Calculated properties

- C-doped AlN (P63mc, 6.25% of Al sites substituted, 3.0×10²¹ cm⁻³), periodic array of neutral dopants, at the undoped r2SCAN lattice, site symmetry m, no spin-orbit coupling: HSE06 on r2SCAN geometries (remark: not checked against measurements) computed centroid of the second-lowest majority-spin impurity band in the band gap, measured from the valence band maximum 2.99 eV, computed bottom of the second majority-spin impurity band from the bottom of the gap, above the valence-band edge 2.83 eV, computed upper edge of the second-lowest majority-spin in-gap impurity band relative to the VBM 3.10 eV, filling of the second-lowest majority-spin impurity band in the gap 100 %, fraction on the carbon atom of the second-lowest majority-spin impurity band in the gap 48 %, weight of the second-lowest majority-spin in-gap impurity band on the atoms neighboring C 32 %